Simulation summary

am-InGaZnO4, In atom (neighbours O at 2.13, 2.13, 2.14 and 2.16 Å; H at 1.78 Å; nearest metal Zn at 2.99 Å; 1.78 Å from the defect) at an O vacancy holding two H (charge 0; as two H on metals; the missing O was bonded to 1 In, 1 Ga and 1 Zn; nearest metals Ga at 1.9 Å, Zn at 2.3 Å, In at 2.5 Å, Ga at 2.8 Å and Ga at 3.1 Å)
functional: LAK ΔSCF on r2SCAN geometries
remark: not checked against measurements; a learned potential made the glass; includes a lasting rearrangement of the glass
core-level In 3d binding-energy shift (relative to its element's mean in the defect-free film): 0.24 eV